Compound & System & Method & Remark & C 1s XPS binding energy referred to the vacuum level of the surface before adsorption and calibrated to a single measured peak [eV] \\
\hline
low-cristobalite SiO$_2$ (101) facet terminated by single silanols at 4.9/nm² & C atom (bonded to 3 H and N; one of 6 alike) of intact adsorbed Al(NMe2)3, 0.61 nm⁻² coverage & PBEsol ΔSCF on r2SCAN+rVV10 geometries & its lab check passed, but had no case like this; at best metastable, as a reacted form is lower & 290.81 \\